Computed values

When LaCeN3 [Cmcm, No. 63] is calculated with DFT (r2SCAN), the shear elastic modulus is 77 GPa and the modulus of elasticity is 196 GPa.

We ran DFT (r2SCAN) on Ti9O17 [C2/m] (remark: the magnetic order is undecided) and found that its maximum on-site magnetic moment is 0.06 Bohr magnetons, its saturation magnetization is 0.01 T, its Fermi-level spin polarization magnitude is 17 % and its E(lowest non-FM order) − E(FM) is 0.0 meV per magnetic atom.

When a Ni4OsPt10Zn(101) slab [P4/mmm, No. 123] is calculated with DFT (r2SCAN), the E_surf is 1.8 J/m².

We ran DFT (r2SCAN) on Li3Pr8CuTa4O24 [P-1, No. 2] and found that its ρ is 7.49 g/cm³ and its E_hull (compound itself excluded from the hull) is 28 meV/atom.

We ran r2SCAN+rVV10 on CsCuMgAl4Ge4S12 [I-4, No. 82] and found that its volume per atom is 23 Å³/atom.

We ran DFT (r2SCAN) on a hexagonal gallium(III) sulfide(10-12) slab and found that its E_surf is 0.5 J/m².

We ran hybrid DFT (HSE06) on K2BaGe4B14N14 [P3, No. 143] and found that its calculated electronic band gap is 1.7 eV.

We ran r2SCAN+U on V_{Sn}^{0} in Na9Ni5Sn5O19 [P1, No. 1] and found that its change in net spin moment caused by a single vacancy is 0.00 Bohr magnetons.